HSE06 hybrid DFT predicts that chlorine on a lattice site (Cl_Si) in diamond cubic elemental silicon [Fd-3m] (total spin moment of 0 μB in the +1 charge state and 1 μB in the 0 charge state) (remark: the spin is unsure; may be a broken-symmetry spin state; such values missed their lab check) has a relaxation energy in charge state +1, from the equilibrium geometry of charge state 0 of 0.17 eV, a Huang–Rhys factor S for relaxation in charge state +1 from the geometry of charge state 0 of 9.3, a ħω_eff, charge state q = +1, along the +1/0 configuration coordinate of 18 meV, a relaxation energy in charge state 0, from the equilibrium geometry of charge state +1 of 0.10 eV, a Huang–Rhys factor S for relaxation in charge state 0 from the geometry of charge state +1 of 5.4 and a ħω_eff, charge state q = 0, along the +1/0 configuration coordinate of 18 meV.
DD-r²SCAN predicts that a vacancy–carbon defect pair (Va_Si–C_Si) in zinc-blende SiGe (alloy with ordered site occupancy, spin-only moment 0 μ_B at charge state 0, 1 μ_B at charge state -1) (remark: the same atoms are lower as another defect; the spin is unsure; a lower electronic state was found; such values missed their lab check) has a relaxation energy in charge state 0, from the equilibrium geometry of charge state -1 of 0.20 eV, a Huang–Rhys factor S for relaxation in charge state 0 from the geometry of charge state -1 of 20, a ħω_eff, charge state q = 0, along the 0/-1 configuration coordinate of 10 meV, a relaxation energy in charge state -1, from the equilibrium geometry of charge state 0 of 0.15 eV, a Huang–Rhys factor S for relaxation in charge state -1 from the geometry of charge state 0 of 16 and a ħω_eff, charge state q = -1, along the 0/-1 configuration coordinate of 9 meV.
r2SCAN meta-GGA predicts that substitutional selenium on the oxygen site (Se_O) in baddeleyite-type hafnium dioxide (O site type: 3 × Hf at mean 2.08 Å, spin polarization 0 μB at q = +2 and 1 μB at q = +1) (remark: it has rearranged away from the named sites; one charge is never the lowest (negative U); such values missed their lab check) has a relaxation energy in charge state +2, from the equilibrium geometry of charge state +1 of 1.65 eV, a Huang–Rhys factor S for relaxation in charge state +2 from the geometry of charge state +1 of 52, a ħω_eff, charge state q = +2, along the +2/+1 configuration coordinate of 28 meV, a relaxation energy in charge state +1, from the equilibrium geometry of charge state +2 of 2.05 eV, a Huang–Rhys factor S for relaxation in charge state +1 from the geometry of charge state +2 of 92 and a ħω_eff, charge state q = +1, along the +2/+1 configuration coordinate of 20 meV.
HSE06 hybrid DFT predicts that substitutional molybdenum on the gallium site (Mo_Ga) in wurtzite gallium(III) nitride [P63mc] (total spin moment of 1 μB in the +2 charge state and 2 μB in the +1 charge state) (remark: such values missed their lab check) has a relaxation energy in charge state +2, from the equilibrium geometry of charge state +1 of 0.63 eV, a Huang–Rhys factor S for relaxation in charge state +2 from the geometry of charge state +1 of 10, a ħω_eff, charge state q = +2, along the +2/+1 configuration coordinate of 57 meV, a relaxation energy in charge state +1, from the equilibrium geometry of charge state +2 of 0.63 eV, a Huang–Rhys factor S for relaxation in charge state +1 from the geometry of charge state +2 of 10 and a ħω_eff, charge state q = +1, along the +2/+1 configuration coordinate of 56 meV.
HISS predicts that substitutional oxygen on the nitrogen site (O_N) in beta-trisilicon tetranitride (N site type: 3 × Si at mean 1.73 Å, spin polarization 0 μB at q = +1 and 1 μB at q = 0) (remark: one charge is never the lowest (negative U); such values missed their lab check) has a relaxation energy in charge state +1, from the equilibrium geometry of charge state 0 of 2.86 eV.
r2SCAN meta-GGA gives substitutional calcium on the silicon site (Ca_Si) in 4H-carborundum (at a cubic (k) Si lattice site, total spin moment 1 μB in the -1 charge state and 0 μB in the -2 charge state) (remark: such values missed their lab check) a relaxation energy in charge state -1, from the equilibrium geometry of charge state -2 of 0.26 eV, a Huang–Rhys factor S for relaxation in charge state -1 from the geometry of charge state -2 of 4.8, a ħω_eff, charge state q = -1, along the -1/-2 configuration coordinate of 41 meV, a relaxation energy in charge state -2, from the equilibrium geometry of charge state -1 of 0.38 eV, a Huang–Rhys factor S for relaxation in charge state -2 from the geometry of charge state -1 of 7.0 and a ħω_eff, charge state q = -2, along the -1/-2 configuration coordinate of 47 meV.
HSE06 hybrid DFT gives a vacant indium site (Va_In) in ZB indium(III) phosphide (total spin moment of 2 μB in the -1 charge state and 1 μB in the -2 charge state) (remark: the same atoms are lower as another defect; the spin is unsure; from an extrapolated curve; such values missed their lab check) a relaxation energy in charge state -1, from the equilibrium geometry of charge state -2 of 0.27 eV and a Huang–Rhys factor S for relaxation in charge state -1 from the geometry of charge state -2 of 22.
r²SCAN+rVV10 with HSE06 band edges gives a ruthenium interstitial defect (Ru_i) in α-arsenic(III) telluride (remark: a lower state may be missing; unreliable, as a larger cell changes the relaxation energy greatly; this method missed its lab check on levels) a reorganisation energy λ for electron capture by a centre of charge +1 of 0.15 eV and an average phonon energy for electron capture in charge state +1 of 14 meV.
r2SCAN meta-GGA predicts that a vacant oxygen site (Va_O) in α-quartz silicon dioxide [P3221] (total spin moment of 0 μB in the +2 charge state and 1 μB in the +1 charge state) (remark: one charge is never the lowest (negative U); such values missed their lab check) has a relaxation energy in charge state +2, from the equilibrium geometry of charge state +1 of 2.19 eV and a relaxation energy in charge state +1, from the equilibrium geometry of charge state +2 of 2.74 eV.
HISS gives S on O's site in bixbyite In2O3 [Ia-3] (net spin 0 μB at charge +6 and 1 μB at charge +5) (remark: it has rearranged away from the named sites; the same atoms are lower as another defect; one charge is never the lowest (negative U); an unsure charge correction; from an extrapolated curve; such values missed their lab check) a relaxation energy in charge state +5, from the equilibrium geometry of charge state +6 of 2.81 eV.
HISS gives substitutional hafnium on the aluminum site (Hf_Al) in alpha-aluminium oxide (total spin moment of 0 μB in the +1 charge state and 1 μB in the 0 charge state) (remark: such values missed their lab check) a relaxation energy in charge state +1, from the equilibrium geometry of charge state 0 of 1.16 eV, a Huang–Rhys factor S for relaxation in charge state +1 from the geometry of charge state 0 of 14, a ħω_eff, charge state q = +1, along the +1/0 configuration coordinate of 74 meV, a relaxation energy in charge state 0, from the equilibrium geometry of charge state +1 of 1.16 eV, a Huang–Rhys factor S for relaxation in charge state 0 from the geometry of charge state +1 of 14 and a ħω_eff, charge state q = 0, along the +1/0 configuration coordinate of 73 meV.
HISS predicts that substitutional platinum on the gallium site (Pt_Ga) in indium gallium zinc oxide (InGaZnO4) [P2/m] (ordered cations, spin moment of 1 μB in the 0 charge state and 0 μB in the -1 charge state) (remark: such values missed their lab check) has a relaxation energy in charge state 0, from the equilibrium geometry of charge state -1 of 1.36 eV, a Huang–Rhys factor S for relaxation in charge state 0 from the geometry of charge state -1 of 37, a ħω_eff, charge state q = 0, along the 0/-1 configuration coordinate of 34 meV, a relaxation energy in charge state -1, from the equilibrium geometry of charge state 0 of 1.32 eV, a Huang–Rhys factor S for relaxation in charge state -1 from the geometry of charge state 0 of 49 and a ħω_eff, charge state q = -1, along the 0/-1 configuration coordinate of 23 meV.
HISS predicts that substitutional tellurium on the oxygen site (Te_O) in baddeleyite (zirconium oxide) (O site type: 3 × Zr at mean 2.09 Å, spin polarization 1 μB at q = +1 and 0 μB at q = 0) (remark: it has rearranged away from the named sites; one charge is never the lowest (negative U); such values missed their lab check) has a relaxation energy in charge state +1, from the equilibrium geometry of charge state 0 of 1.03 eV, a Huang–Rhys factor S for relaxation in charge state +1 from the geometry of charge state 0 of 36, a ħω_eff, charge state q = +1, along the +1/0 configuration coordinate of 23 meV, a relaxation energy in charge state 0, from the equilibrium geometry of charge state +1 of 1.20 eV, a Huang–Rhys factor S for relaxation in charge state 0 from the geometry of charge state +1 of 41 and a ħω_eff, charge state q = 0, along the +1/0 configuration coordinate of 25 meV.